Formula	Case	Functional	Remark	off-normal exit angle of the reflected Ar projectile [degrees]	θ_scat of reflected Ar (measured from the incident direction) [degrees]
amorphous SiO2 covered with Si-CH3 at 4.1 per 100 Å²	one impact of a neutral 25 eV Ar atom, θ = 0°, impact point 0.1 Å from the centre of the largest gap among the topmost atoms, trajectory 1.83 Å from O 1.7 Å beneath the top and 1.53 Å from O 2.5 Å beneath the top, T = 0 K	r2SCAN molecular dynamics	not checked against measurements; one trajectory, not a mean; a learned potential made the glass	25	155